First-principles data

Calculations on interstitial hydrogen in amorphous indium silicon oxide (In:Si = 14:1) (mean over sites) with HISS (remark: a learned potential made the glass; leaves out levels buried in the valence band, so may be too shallow) yield an E_KS(H, occupied) − E_C at charge state -1 of -2.28 eV.

With DFT-HSE06, we obtain for interstitial H in amorphous In-Ti oxide (In:Ti = 5:1) (mean over sites) (remark: a learned potential made the glass; probably too shallow; leaves out levels buried in the valence band, so may be too shallow) an E_KS(H, occupied) − E_C at charge state -1 of -2.25 eV.